First-principles data

When trigonal intermetallic PdNi6Sn4 (space group P3m1, #156) is calculated with r2SCAN meta-GGA, the density is 9.382 g cm⁻³, the mean nearest-neighbour distance is 2.512 angstrom, the cell parameter a is 4.269 angstrom, the lattice constant c is 10.47 angstrom and the mean first-shell distance at the Sn site is 2.679 angstrom.